Simulation summary

When TaCl5 adsorbed on Al-terminated Al3Ta(110) precovered with 3.6 CH3CH(CH2)CH3 per nm² (1.4 nm² cell) is calculated with optB88-vdW//rev-vdW-DF2 (remark: a rough estimate, and no saddle; the path's top lies elsewhere), the E$_{barrier}$ for adlayer penetration, from the gas phase is 0.50 eV.